Relaxed structures from a DFT study of GaEt3 adsorbed on fluorinated monoclinic ZrO2(-111), with 18.0 F per nm²

They can include metastable forms and reference structures, such as a clean host or a free molecule. Learned potentials proposed many of the starting structures, and made any amorphous part.

A slab (C6F48GaH15O48Zr36), relaxed in r2SCAN+rVV10 with the first 48 atoms held:
154
Lattice="11.9703 0 0 -4.9808 11.1149 0 0 0 32" pbc="T T F"
F 9.416 1.998 5.005
F 3.769 5.708 5.004
F -1.879 9.416 5
F 6.556 1.361 5.582
F 0.907 5.067 5.582
F 7.224 8.771 5.582
F 2.499 2.95 5.812
F 8.819 6.657 5.812
F 3.168 10.36 5.813
F -0.054 2.424 5.918
F 6.268 6.127 5.92
F 0.618 9.832 5.919
F 1.662 0.015 6.116
F 7.983 3.722 6.116
F 2.332 7.427 6.116
F 10.669 0.321 6.457
F 5.018 4.027 6.457
F -0.633 7.733 6.457
Zr 9.733 2.516 6.792
Zr 4.082 6.221 6.792
Zr -1.568 9.925 6.79
O 4.276 0.652 6.855
O -1.375 4.358 6.854
O 4.945 8.062 6.856
Zr 6.382 0.217 7.083
Zr 0.731 3.923 7.081
Zr 7.05 7.628 7.082
Zr 3.832 2.529 7.253
Zr -1.818 6.235 7.253
Zr 4.502 9.94 7.253
F 8.421 0.907 7.529
F 2.77 4.612 7.528
F -2.88 8.319 7.529
Zr 0.495 0.382 7.725
Zr 6.815 4.087 7.724
Zr 1.165 7.793 7.724
F 1.828 2.098 7.913
F 8.149 5.802 7.914
F 2.499 9.507 7.915
O 5.924 2.207 7.965
O 0.273 5.912 7.965
O 6.593 9.617 7.966
O -0.662 2.122 8.224
O 5.658 5.827 8.225
O 0.008 9.533 8.225
O 8.57 3.279 8.473
O 2.92 6.984 8.473
O -2.73 10.69 8.473
O 3.851 2.965 9.201
O -1.799 6.668 9.2
O 4.521 10.377 9.199
O 6.655 0.243 9.513
O 1.008 3.946 9.516
O 7.327 7.651 9.513
O 0.224 0.289 9.84
O 6.543 3.994 9.839
O 0.894 7.698 9.839
Zr 5.557 2.02 10.127
Zr -0.091 5.724 10.127
Zr 6.226 9.431 10.128
O 4.252 0.462 10.314
Zr -0.283 2.362 10.339
O -1.397 4.167 10.312
Zr 6.037 6.067 10.331
O 4.922 7.872 10.304
Zr 0.385 9.773 10.336
Zr 8.607 3.54 10.544
Zr 2.956 7.245 10.541
Zr -2.694 10.95 10.545
O 9.721 1.737 10.563
O 4.072 5.441 10.564
O -1.58 9.145 10.562
Zr 8.419 0.181 10.751
Zr 2.77 3.882 10.756
Zr -2.88 7.588 10.751
O 1.78 1.906 11.037
O 8.097 5.612 11.037
O 2.446 9.32 11.031
O 7.319 1.961 11.367
O 1.674 5.663 11.37
O -3.981 9.367 11.368
O 4.476 2.933 11.69
O -1.167 6.641 11.685
O 5.144 10.347 11.686
O -0.258 2.61 12.408
O 6.067 6.331 12.402
O 0.411 10.022 12.404
O 3.355 7.511 12.646
O 2.665 0.078 12.661
O 8.991 3.792 12.657
O 2.394 3.684 12.911
O -3.246 7.395 12.9
O 3.067 11.106 12.903
F 0.179 0.093 12.975
F 6.499 3.808 12.971
F 0.864 7.501 12.975
Zr 1.509 1.811 13.149
Zr 7.838 5.52 13.148
Zr 2.18 9.234 13.142
F 6.223 8.688 13.344
F 5.551 1.267 13.351
F -0.095 4.974 13.355
Zr 4.495 3.355 13.635
Zr -1.147 7.067 13.628
Zr 5.163 10.773 13.633
Zr 7.591 1.97 13.812
Zr 1.942 5.662 13.814
Zr -3.704 9.377 13.802
O 9.699 1.536 14.024
O 4.053 5.244 13.974
O -1.598 8.943 14.02
Zr -1.414 3.378 14.104
Zr 4.906 7.083 14.057
Zr -0.745 10.788 14.108
F 3.299 1.867 14.433
F -2.347 5.583 14.43
F 3.965 9.286 14.427
F 0.343 2.174 14.761
F 6.658 5.886 14.751
F 1.006 9.581 14.753
F 8.399 3.463 14.972
F 2.775 7.148 14.966
F -2.902 10.857 14.979
F 5.859 2.917 15.057
F 0.205 6.632 15.063
F 6.514 10.335 15.065
F 7.431 0.804 15.295
F 1.792 4.51 15.306
F 8.096 8.206 15.282
F 4.573 0.199 15.887
F -1.078 3.911 15.882
F 5.279 7.665 15.85
H 5.012 5.077 16.547
H 2.44 8.931 16.841
H 4.691 10.095 17.313
H 3.857 4.033 17.385
C 4.543 4.879 17.517
H 2.956 6.362 17.488
H 7.496 9.464 17.532
H 2.213 10.485 17.636
H 7.345 6.915 17.73
C 2.647 9.488 17.759
C 3.847 6.12 18.077
C 4.143 9.52 18.072
H 5.352 4.54 18.167
Ga 4.997 7.734 18.155
C 6.936 7.588 18.493
C 7.667 8.931 18.47
H -3.22 8.821 18.588
H 2.09 8.985 18.553
H 4.325 10.054 19.011
H 3.475 5.907 19.086
H 7.321 9.587 19.273
H 7.102 7.078 19.448

A slab (C6F48GaH15O48Zr36), relaxed in r2SCAN+rVV10 with the first 48 atoms held:
154
Lattice="11.9703 0 0 -4.9808 11.1149 0 0 0 32" pbc="T T F"
F 9.416 1.998 5.005
F 3.769 5.708 5.004
F -1.879 9.416 5
F 6.556 1.361 5.582
F 0.907 5.067 5.582
F 7.224 8.771 5.582
F 2.499 2.95 5.812
F 8.819 6.657 5.812
F 3.168 10.36 5.813
F -0.054 2.424 5.918
F 6.268 6.127 5.92
F 0.618 9.832 5.919
F 1.662 0.015 6.116
F 7.983 3.722 6.116
F 2.332 7.427 6.116
F 10.669 0.321 6.457
F 5.018 4.027 6.457
F -0.633 7.733 6.457
Zr 9.733 2.516 6.792
Zr 4.082 6.221 6.792
Zr -1.568 9.925 6.79
O 4.276 0.652 6.855
O -1.375 4.358 6.854
O 4.945 8.062 6.856
Zr 6.382 0.217 7.083
Zr 0.731 3.923 7.081
Zr 7.05 7.628 7.082
Zr 3.832 2.529 7.253
Zr -1.818 6.235 7.253
Zr 4.502 9.94 7.253
F 8.421 0.907 7.529
F 2.77 4.612 7.528
F -2.88 8.319 7.529
Zr 0.495 0.382 7.725
Zr 6.815 4.087 7.724
Zr 1.165 7.793 7.724
F 1.828 2.098 7.913
F 8.149 5.802 7.914
F 2.499 9.507 7.915
O 5.924 2.207 7.965
O 0.273 5.912 7.965
O 6.593 9.617 7.966
O -0.662 2.122 8.224
O 5.658 5.827 8.225
O 0.008 9.533 8.225
O 8.57 3.279 8.473
O 2.92 6.984 8.473
O -2.73 10.69 8.473
O 3.851 2.964 9.201
O -1.799 6.667 9.2
O 4.521 10.377 9.199
O 6.654 0.243 9.513
O 1.007 3.946 9.517
O 7.326 7.651 9.512
O 0.223 0.288 9.84
O 6.543 3.994 9.839
O 0.893 7.697 9.839
Zr 5.557 2.019 10.128
Zr -0.092 5.724 10.127
Zr 6.225 9.43 10.127
O 4.251 0.462 10.316
Zr -0.284 2.361 10.339
O -1.398 4.166 10.313
Zr 6.035 6.066 10.331
O 4.921 7.871 10.302
Zr 0.384 9.772 10.337
Zr 8.606 3.539 10.545
Zr 2.956 7.245 10.54
Zr -2.695 10.949 10.545
O 9.72 1.736 10.563
O 4.07 5.441 10.563
O -1.582 9.145 10.561
Zr 8.418 0.179 10.751
Zr 2.77 3.881 10.756
Zr -2.882 7.588 10.75
O 1.778 1.905 11.037
O 8.096 5.612 11.036
O 2.444 9.32 11.03
O 7.319 1.96 11.368
O 1.673 5.661 11.373
O -3.982 9.367 11.368
O 4.476 2.933 11.693
O -1.17 6.642 11.684
O 5.143 10.345 11.686
O -0.259 2.607 12.408
O 6.065 6.33 12.401
O 0.408 10.017 12.405
O 3.357 7.514 12.641
O 2.663 0.076 12.66
O 8.99 3.792 12.657
O 2.392 3.681 12.909
O -3.249 7.395 12.901
O 3.065 11.102 12.903
F 0.177 0.089 12.979
F 6.497 3.808 12.973
F 0.86 7.499 12.973
Zr 1.507 1.808 13.15
Zr 7.835 5.52 13.147
Zr 2.178 9.23 13.143
F 5.549 1.262 13.348
F -0.102 4.972 13.35
F 6.22 8.685 13.351
Zr 4.494 3.355 13.637
Zr -1.152 7.067 13.627
Zr 5.159 10.771 13.633
Zr 7.587 1.965 13.815
Zr 1.936 5.658 13.804
Zr -3.707 9.376 13.804
O 9.696 1.535 14.023
O 4.047 5.245 13.968
O -1.602 8.942 14.023
Zr -1.417 3.377 14.104
Zr 4.9 7.083 14.059
Zr -0.747 10.787 14.107
F 3.299 1.866 14.433
F -2.351 5.583 14.431
F 3.965 9.283 14.431
F 0.34 2.171 14.761
F 6.656 5.889 14.751
F 1.004 9.581 14.752
F 8.397 3.46 14.972
F 2.759 7.153 14.951
F -2.908 10.86 14.978
F 5.866 2.904 15.052
F 0.198 6.629 15.061
F 6.503 10.335 15.07
F 7.433 0.795 15.297
F 1.777 4.506 15.296
F 8.089 8.208 15.287
F 4.569 0.198 15.886
F -1.081 3.909 15.881
F 5.241 7.628 15.869
H 5.021 4.978 16.489
H 2.263 8.76 16.873
H 3.799 3.879 17.151
H 2.849 6.171 17.344
C 4.464 4.718 17.395
H 4.489 9.938 17.436
H 7.319 9.287 17.583
H 2.007 10.282 17.718
H 7.191 6.745 17.824
C 2.447 9.285 17.814
C 3.712 5.919 17.968
H 5.213 4.337 18.093
Ga 4.823 7.551 18.176
C 3.936 9.32 18.157
C 7.466 8.777 18.538
C 6.753 7.425 18.565
H 1.878 8.75 18.578
H -3.424 8.686 18.694
H 3.291 5.656 18.945
H 4.093 9.813 19.123
H 7.084 9.445 19.314
H 6.9 6.934 19.533

A slab (C6F48GaH15O48Zr36), relaxed in r2SCAN+rVV10 with the first 48 atoms held:
154
Lattice="11.9703 0 0 -4.9808 11.1149 0 0 0 32" pbc="T T F"
F 9.416 1.998 5.005
F 3.769 5.708 5.004
F -1.879 9.416 5
F 6.556 1.361 5.582
F 0.907 5.067 5.582
F 7.224 8.771 5.582
F 2.499 2.95 5.812
F 8.819 6.657 5.812
F 3.168 10.36 5.813
F -0.054 2.424 5.918
F 6.268 6.127 5.92
F 0.618 9.832 5.919
F 1.662 0.015 6.116
F 7.983 3.722 6.116
F 2.332 7.427 6.116
F 10.669 0.321 6.457
F 5.018 4.027 6.457
F -0.633 7.733 6.457
Zr 9.733 2.516 6.792
Zr 4.082 6.221 6.792
Zr -1.568 9.925 6.79
O 4.276 0.652 6.855
O -1.375 4.358 6.854
O 4.945 8.062 6.856
Zr 6.382 0.217 7.083
Zr 0.731 3.923 7.081
Zr 7.05 7.628 7.082
Zr 3.832 2.529 7.253
Zr -1.818 6.235 7.253
Zr 4.502 9.94 7.253
F 8.421 0.907 7.529
F 2.77 4.612 7.528
F -2.88 8.319 7.529
Zr 0.495 0.382 7.725
Zr 6.815 4.087 7.724
Zr 1.165 7.793 7.724
F 1.828 2.098 7.913
F 8.149 5.802 7.914
F 2.499 9.507 7.915
O 5.924 2.207 7.965
O 0.273 5.912 7.965
O 6.593 9.617 7.966
O -0.662 2.122 8.224
O 5.658 5.827 8.225
O 0.008 9.533 8.225
O 8.57 3.279 8.473
O 2.92 6.984 8.473
O -2.73 10.69 8.473
O 3.858 2.97 9.215
O -1.79 6.668 9.198
O 4.522 10.367 9.197
O 6.656 0.248 9.517
O 7.325 7.663 9.507
O 1.028 3.953 9.552
O 0.227 0.285 9.847
O 0.896 7.693 9.848
O 6.548 4 9.852
Zr -0.087 5.72 10.147
Zr 6.231 9.432 10.127
Zr 5.54 2.038 10.161
O 4.247 0.462 10.308
Zr -0.261 2.364 10.334
O -1.405 4.174 10.322
Zr 6.034 6.077 10.336
O 4.911 7.88 10.312
Zr 0.375 9.782 10.337
O 9.693 1.742 10.548
Zr 8.616 3.563 10.546
Zr 2.962 7.239 10.54
O 4.071 5.44 10.572
O -1.582 9.151 10.585
Zr -2.692 10.968 10.553
Zr 8.43 0.169 10.714
Zr -2.86 7.568 10.735
Zr 2.812 3.835 10.804
O 1.858 1.886 11.024
O 8.093 5.65 11.024
O 2.425 9.317 11.041
O 7.29 1.941 11.402
O 1.679 5.661 11.417
O -4.009 9.36 11.395
O -1.151 6.628 11.689
O 5.171 10.345 11.693
O 4.549 2.916 11.768
O -0.205 2.532 12.31
O 6.043 6.385 12.411
O 0.407 10.123 12.42
O 8.642 3.759 12.646
O 2.544 0.012 12.696
O 3.264 7.496 12.673
O -3.236 7.381 12.882
O 3.065 11.111 12.873
O 2.383 3.646 12.954
Zr 2.106 9.238 13.139
Zr 1.337 1.84 13.179
Zr 7.753 5.532 13.154
F 0.79 7.525 13.253
F 0.12 0.002 13.384
Zr 7.819 2.059 13.558
F 6.429 3.787 13.566
F -0.039 5.173 13.565
F 6.172 8.836 13.645
Zr -3.56 9.361 13.638
Zr 5.024 10.784 13.645
Zr 1.997 5.678 13.666
Zr -1.256 6.936 13.69
F 5.685 1.386 13.789
O 9.834 1.638 13.762
Zr 4.386 3.329 13.831
O 4.062 5.285 13.908
O -1.519 8.916 13.944
Zr 4.855 7.123 14.173
Zr -0.778 10.805 14.189
F 3.206 1.733 14.431
F 9.388 5.626 14.538
F 3.851 9.268 14.458
F 6.635 6.058 14.794
F 1.067 9.756 14.797
F 0.239 2.13 14.951
F 2.683 7.107 14.997
F -2.871 10.725 15.047
F 8.519 3.272 15.235
F 8.106 0.888 15.28
F 1.806 4.611 15.282
F 8.051 8.388 15.256
F -0.329 6.857 15.505
F 10.703 0.028 15.607
F 4.997 3.248 15.644
H -0.713 4.327 15.738
Zr 10.155 2.079 15.837
F 4.465 0.078 16.02
F 5.067 7.577 15.998
C -0.977 4.087 16.771
H 8.273 5.706 16.816
H 9.94 4.162 17.053
H 1.503 8.307 17.121
H -2.375 7.85 17.205
H -0.113 2.074 17.335
H 0.987 3.414 17.345
H 1.919 5.809 17.416
Ga -0.591 6.105 17.438
F 9.43 1.629 17.519
C -0.054 3.173 17.552
C 8.422 6.135 17.809
C -2.286 6.993 17.88
H 7.526 6.721 18.025
C 1.241 6.358 18.072
C 1.605 7.846 18.105
H 2.641 7.994 18.421
H 8.449 5.308 18.525
H -0.253 3.225 18.622
H 0.968 8.406 18.793
H -2.171 7.417 18.883
H 1.338 5.916 19.069

A slab (C6F48GaH15O48Zr36), relaxed in r2SCAN+rVV10 with the first 48 atoms held:
154
Lattice="11.9703 0 0 -4.9808 11.1149 0 0 0 32" pbc="T T F"
F 9.416 1.998 5.005
F 3.769 5.708 5.004
F -1.879 9.416 5
F 6.556 1.361 5.582
F 0.907 5.067 5.582
F 7.224 8.771 5.582
F 2.499 2.95 5.812
F 8.819 6.657 5.812
F 3.168 10.36 5.813
F -0.054 2.424 5.918
F 6.268 6.127 5.92
F 0.618 9.832 5.919
F 1.662 0.015 6.116
F 7.983 3.722 6.116
F 2.332 7.427 6.116
F 10.669 0.321 6.457
F 5.018 4.027 6.457
F -0.633 7.733 6.457
Zr 9.733 2.516 6.792
Zr 4.082 6.221 6.792
Zr -1.568 9.925 6.79
O 4.276 0.652 6.855
O -1.375 4.358 6.854
O 4.945 8.062 6.856
Zr 6.382 0.217 7.083
Zr 0.731 3.923 7.081
Zr 7.05 7.628 7.082
Zr 3.832 2.529 7.253
Zr -1.818 6.235 7.253
Zr 4.502 9.94 7.253
F 8.421 0.907 7.529
F 2.77 4.612 7.528
F -2.88 8.319 7.529
Zr 0.495 0.382 7.725
Zr 6.815 4.087 7.724
Zr 1.165 7.793 7.724
F 1.828 2.098 7.913
F 8.149 5.802 7.914
F 2.499 9.507 7.915
O 5.924 2.207 7.965
O 0.273 5.912 7.965
O 6.593 9.617 7.966
O -0.662 2.122 8.224
O 5.658 5.827 8.225
O 0.008 9.533 8.225
O 8.57 3.279 8.473
O 2.92 6.984 8.473
O -2.73 10.69 8.473
O 3.851 2.966 9.196
O -1.798 6.67 9.207
O 4.522 10.373 9.198
O 6.654 0.239 9.508
O 1.002 3.951 9.515
O 7.33 7.653 9.524
O 0.224 0.286 9.839
O 6.543 3.995 9.838
O 0.893 7.699 9.841
Zr 5.558 2.018 10.123
Zr -0.098 5.729 10.138
Zr 6.226 9.43 10.129
O 4.249 0.462 10.3
Zr -0.285 2.363 10.331
O -1.399 4.167 10.319
Zr 6.038 6.069 10.338
O 4.921 7.873 10.31
Zr 0.385 9.773 10.336
Zr 8.603 3.535 10.539
Zr 2.957 7.247 10.545
Zr -2.693 10.954 10.542
O 9.72 1.735 10.553
O 4.073 5.442 10.565
O -1.58 9.148 10.567
Zr 8.419 0.179 10.746
Zr 2.772 3.882 10.745
Zr -2.873 7.586 10.768
O 1.769 1.911 11.032
O 8.104 5.606 11.036
O 2.449 9.32 11.034
O 7.316 1.954 11.36
O 1.676 5.665 11.37
O -3.978 9.369 11.383
O 4.479 2.928 11.678
O -1.178 6.641 11.712
O 5.146 10.353 11.678
O -0.27 2.602 12.406
O 6.076 6.335 12.402
O 0.42 10.05 12.402
O 2.673 0.107 12.649
O 8.98 3.752 12.649
O 3.33 7.495 12.662
O 2.404 3.682 12.887
O -3.253 7.389 12.921
F 0.845 7.531 12.948
O 3.07 11.112 12.904
F 0.179 0.099 12.974
F 6.499 3.801 12.963
Zr 1.508 1.819 13.148
Zr 7.829 5.517 13.137
Zr 2.179 9.235 13.142
F -0.076 4.954 13.322
F 6.198 8.703 13.344
F 5.554 1.28 13.364
Zr 4.496 3.355 13.624
Zr 5.155 10.776 13.629
Zr -1.132 7.075 13.672
Zr 7.599 1.978 13.803
Zr 1.966 5.671 13.778
Zr -3.714 9.381 13.771
O 9.704 1.543 14.037
O 4.079 5.24 13.975
O -1.609 8.96 13.973
Zr -1.411 3.383 14.069
Zr 4.913 7.091 14.111
Zr -0.749 10.798 14.095
F 3.296 1.873 14.438
F -2.325 5.52 14.358
F 3.956 9.29 14.435
F 0.334 2.201 14.762
F 6.671 5.875 14.757
F 0.998 9.565 14.754
F 8.412 3.464 14.972
F 0.326 6.564 15.004
F 2.803 7.127 14.986
F -2.916 10.863 14.958
F 5.851 2.945 15.063
F 6.477 10.376 15.074
F 7.427 0.818 15.295
F 1.855 4.478 15.262
F 7.995 8.249 15.261
F 4.551 0.173 15.89
F -1.031 4.017 15.857
F 5.255 7.613 15.891
H -2.034 7.179 15.984
H -0.565 7.668 16.87
C -1.567 7.251 16.986
H 8.075 4.777 17.162
H 9.275 2.511 17.346
H 1.557 5.998 17.437
H -2.496 9.194 17.426
Ga -1.503 5.405 17.771
C -2.44 8.18 17.832
H -3.461 7.806 17.919
C 8.722 4.519 18.006
C 8.79 3.002 18.193
H 0.429 3.86 18.238
H 7.799 2.552 18.298
C 1.325 5.822 18.49
C 0.165 4.84 18.651
H -2.031 8.267 18.843
H 8.248 4.979 18.882
H 1.094 6.795 18.931
H 2.241 5.462 18.968
H 9.367 2.736 19.082
H -0.045 4.664 19.712
